Simulation summary

DFT-r2SCAN predicts that rhombohedral Pd3Sn2Se2 in R-3m has a cell volume per atom of 20.4 Å³/atom. DFT-r2SCAN predicts that Ba8Sr3 in C2/m has a cell volume per atom of 64.5 Å³/atom.